{"formula": "TmSc", "sg": "P-6m2", "xc": "MACE-MPA-0 (machine-learned potential)", "VRH shear modulus G [GPa]": 27.88, "Young's modulus (Voigt–Reuss–Hill average) [GPa]": 69.05, "C11 [GPa]": 80.29, "C12 [GPa]": 27.55, "C13 [GPa]": 25.52, "C33 [GPa]": 78.45}